crystal  space group  system  method  remark  result
α-alumina  No. 167  complex of the O self-interstitial and the O self-interstitial, charge +2, spin 1, about C1 symmetry, nucleus: O with 1 O at 1.31 Å and 1 Al at 1.80 Å, part of the defect, 2.67 Å from the atom with the most spin  DD-PBE0 on HSE06 geometries  -  isotropic ¹⁷O hyperfine coupling a -17.9 MHz; axial ¹⁷O hyperfine coupling b (A∥ = a + 2b) -32.6 MHz; quadrupole coupling eQVzz/h of ¹⁷O -15.4 MHz; net spin on the atom (in its Voronoi cell) 0.342 electrons
monoclinic HfZrO$_{4}$ (HZO)  No. 7  La-for-Hf substitution, polar orthorhombic phase, Hf and Zr in alternate (001) planes, charge +1, spin 1, about C1 symmetry, nucleus: O with 1 O at 2.08 Å, 2 Hf at 2.20 to 2.26 Å and 2 Zr at 2.21 to 2.32 Å, 6.37 Å from the atom with the most spin  r²SCAN on HSE06 geometries  a lower, rearranged state exists; the defect's images may have set the spin's place; in a test radical the isotropic part was over 25% off the all-electron value  isotropic ¹⁷O hyperfine coupling a -41.2 MHz; axial ¹⁷O hyperfine coupling b (A∥ = a + 2b) -30.6 MHz
monoclinic InGaZnO$_{4}$ (IGZO)  No. 10  oxygen–zinc divacancy, Ga and Zn ordered in rows, charge +1, spin 1/2, on the O site with 2 Ga and 2 Zn at a mean 1.99 Å, about C1 symmetry, nucleus: O with 3 In at 2.21 to 2.22 Å, with the most spin  PBEsol on HSE06 geometries  -  isotropic ¹⁷O hyperfine coupling a -19.9 MHz; axial ¹⁷O hyperfine coupling b (A∥ = a + 2b) -66.7 MHz; quadrupole coupling eQVzz/h of ¹⁷O -5.54 MHz; net spin on the atom (in its Voronoi cell) 0.463 electrons
α-quartz silica  -  N-for-O substitution, charge +1, spin 1, about C1 symmetry, nucleus: O with 2 Si at 1.58 to 1.64 Å, 2.69 Å from the atom with the most spin  DFT-HSE06  HSE06, which gave the structure, may spread the hole too far  isotropic ¹⁷O hyperfine coupling a -0.65 MHz; axial ¹⁷O hyperfine coupling b (A∥ = a + 2b) -2.52 MHz; quadrupole coupling eQVzz/h of ¹⁷O -5.32 MHz; field-gradient asymmetry η 0.22; net spin on the atom (in its Voronoi cell) 0.028 electrons; net p spin on the atom (in its PAW sphere) 0.026 electrons
monoclinic hafnium oxide  -  B-for-Hf substitution, charge +1, spin 1, about C1 symmetry, nucleus: O with 3 Hf at 2.21 to 2.28 Å and 2 O at 2.51 to 2.53 Å, with the most spin  r²SCAN on HSE06 geometries  a lower, rearranged state exists; in a test radical the isotropic part was over 25% off the all-electron value  isotropic ¹⁷O hyperfine coupling a -45.8 MHz; axial ¹⁷O hyperfine coupling b (A∥ = a + 2b) -55.9 MHz
baddeleyite (zirconia)  -  Ti-for-Zr substitution, charge +1, spin 1/2, about C1 symmetry, nucleus: O with 1 Ti at 2.07 Å and 2 Zr at 2.26 to 2.30 Å, with the most spin  r²SCAN on HSE06 geometries  a lower, rearranged state exists; in a test radical the isotropic part was over 25% off the all-electron value  isotropic ¹⁷O hyperfine coupling a -88.4 MHz; axial ¹⁷O hyperfine coupling b (A∥ = a + 2b) -110 MHz